optB88-vdW//rev-vdW-DF2 run on dissociation of adsorbed CH3CH2C(O)CHCHCCH into adsorbed CH3CHC(O)CHCHCCH and H on Mo(110) (remark: not checked against measurements) finished: reaction energy for separately adsorbed reactants and products = -0.29 eV